{"compound": "tetragonal Ca3V2H4Si2O8", "space_group": "I4_1/acd, No. 142", "method": "HSE06", "calculated energy band gap [eV]": 3.47}
{"compound": "tetragonal BaCaSi", "space_group": "P4/nmm, No. 129", "method": "optB86b-vdW", "calculated energy band gap [eV]": 0.00}